First-principles data

Within r2SCAN, Sr2ZnRhO6 [I4/m] is found to have a K/G of 3.78, a P-wave velocity VP of 5.76 km/s, a transverse wave speed cT of 2.55 km/s, an average sound speed v_avg of 2.87 km/s, a Debye temp. of 372 K and a κL,min of 1.1 W/m-K.

Within r2SCAN, AuRu4Zr5 [P4/mmm] is found to have an Im ε_inter at ħω = 0.5 eV of 56, an Im ε_inter at ħω = 0.75 eV of 52, an Im ε_inter at ħω = 1 eV of 37, an Im ε_inter at ħω = 1.25 eV of 32, an Im ε_inter at ħω = 1.5 eV of 26 and an Im ε_inter at ħω = 2 eV of 20.

Within r2SCAN+rVV10, C11H13NO4 [P-1] is found to have a m*_DOS (electrons) of 5.2 m0, a Nc at 300 K of 3e+20 per cm³, an energy separation to the next conduction band of 0.17 eV, a hole effective mass mp* of 4.9 m0, a m*_DOS,h of 4.7 m0 and a hole effective density of states (Nv) at 300 K of 2.6e+20 per cm³.

Within r2SCAN+U, NbFeEuCaO6 [F-43m] is found to have a μ0M of 0.19 T and a degree of spin polarisation at the Fermi energy of 100 %.

Al2CrCl8 [Pca21] was studied in r2SCAN+U+rVV10, where its mean Bader atomic volume of aluminum equals 4.6 Å³, its mean Bader atomic volume of chromium equals 11.8 Å³ and its mean Bader atomic volume of chlorine equals 32.3 Å³.

Within r2SCAN, Ag2MnSnS4 [I-42m] is found to have a silver electric field gradient (Vzz) of -4.64 ×10²¹ V/m², an Ag-site field-gradient asymmetry parameter of 0.00, a manganese electric field gradient (Vzz) of 2.31 ×10²¹ V/m², a Mn-site field-gradient asymmetry parameter of 0.01, a magnitude of the Mn quadrupole coupling constant of 18.4 MHz and a frequency of the uppermost Mn NQR line of 5.52 MHz.

Within r2SCAN, SnGaLa2 [Amm2] is found to have a N(EF) including spin-orbit coupling of 0.45 per eV per atom.

IrRhCa2Si2 [Ibam] was studied in r2SCAN, where its enthalpy of formation equals -0.89 eV/atom.

Within r2SCAN, TiCuZn6 [P4/mmm] (remark: metallic, and in good metals electrons carry most of the heat) is found to have a K/G of 2.11, a P-wave velocity VP of 4.91 km/s, a transverse wave speed cT of 2.64 km/s, an average sound speed v_avg of 2.95 km/s, a Debye temp. of 366 K and a κL,min of 0.98 W/m-K.

FeZnGe2O6 [C2/c] was studied in r2SCAN+U, where its Néel temperature equals 20 K, its T_ord (mean field) equals 39 K, its ΘCW equals 24 K, its bandwidth of the spin-wave dispersion equals 8.9 meV, its largest spin-wave velocity equals 0.87 km/s and its min. magnon speed equals 0.59 km/s.

Within r2SCAN, Zr8C3O2 [C2/m] is found to have a lightness in the CIE L*a*b* color space of 72, a colour parameter a* of 1, a b* coordinate in CIELAB colour space of 4 and a C* value in CIELAB color space of 4.

Within r2SCAN, Ca3Ce2HfP6 [C2/m] is found to have a mean atoms-in-molecules (AIM) charge on Ca of 1.45 e, a mean atoms-in-molecules (AIM) charge on Ce of 1.71 e, a mean atoms-in-molecules (AIM) charge on Hf of 1.98 e and a mean atoms-in-molecules (AIM) charge on P of -1.62 e.

Within r2SCAN, ZnAl2 [I4/mmm] is found to have an unscreened Drude plasma frequency ħω_p of 11.80 eV, a minimum unscreened plasma energy over polarizations of 11.38 eV, a lowest volume plasmon energy Ep of 15.49 eV, a localized surface plasmon resonance quality factor −ε1/ε2 at 633 nm of 0.62, a solar absorptance of an opaque sample of 12 % and a light transmittance τv of a 10 nm layer of 7 %.

Within r2SCAN, CdCu2GeSeS3 [Cm] is found to have a compression modulus of 74 GPa.

Within r2SCAN, MnCu2Rb2S4 [P4_2/mcm] is found to have an on-site magnetic moment m_Cu of -0.13 μB, an on-site magnetic moment m_Mn of 3.17 μB and an on-site magnetic moment m_S of -0.06 μB.

InZnIrCa [C2/m] was studied in r2SCAN, where its mean atoms-in-molecules (AIM) charge on Ca equals 1.39 e, its mean atoms-in-molecules (AIM) charge on Ir equals -1.56 e, its mean atoms-in-molecules (AIM) charge on Zn equals 0.02 e and its mean atoms-in-molecules (AIM) charge on In equals 0.15 e.

Within r2SCAN, Cu2BiRbF8 [I422] is found to have an enthalpy of formation of -2.29 eV/atom.

TiNa2F6 [P321] was studied in r2SCAN, where its stiffness coefficient c11 equals 57.1 GPa, its stiffness coefficient c12 equals 26.2 GPa, its stiffness coefficient c13 equals 28.1 GPa, its stiffness coefficient c33 equals 40.3 GPa, its stiffness coefficient c44 equals 16.7 GPa and its stiffness coefficient c14 equals 0.4 GPa.

PdBiSbO6 [P312] was studied in r2SCAN + spin-orbit coupling, where its energy separation of the spin-split valence bands equals 110 meV and its conduction-band spin splitting Δc equals 310 meV.

Within r2SCAN, GaPdRh [I4mm] is found to have a reflectivity at 450 nm of 47 %, a reflectivity at 550 nm of 60 %, a reflectivity at 633 nm of 65 % and a reflectivity at 650 nm of 64 %.

Within r2SCAN, Al9Pd3Ba2 [C2/c] is found to have a closest Pd–Al contact distance of 2.64 Å, an Al–Al nearest-neighbor distance of 2.68 Å and a closest Ba–Al contact distance of 3.18 Å.

Cu2Mg3Ca4 [C2/m] was studied in r2SCAN, where its Im ε_inter at ħω = 0.5 eV equals 110, its Im ε_inter at ħω = 0.75 eV equals 47, its Im ε_inter at ħω = 1 eV equals 21, its Im ε_inter at ħω = 1.25 eV equals 15, its Im ε_inter at ħω = 1.5 eV equals 10 and its Im ε_inter at ħω = 2 eV equals 6.2.

MoNi15Zn4 [P4/mmm] was studied in r2SCAN, where its mean atoms-in-molecules (AIM) charge on Mo equals 0.80 e, its mean atoms-in-molecules (AIM) charge on Ni equals -0.14 e and its mean atoms-in-molecules (AIM) charge on Zn equals 0.31 e.

Zn2Tl3F7 [I4/mmm] was studied in r2SCAN, where its mean atoms-in-molecules (AIM) charge on Tl equals 0.87 e, its mean atoms-in-molecules (AIM) charge on Zn equals 1.51 e and its mean atoms-in-molecules (AIM) charge on F equals -0.81 e.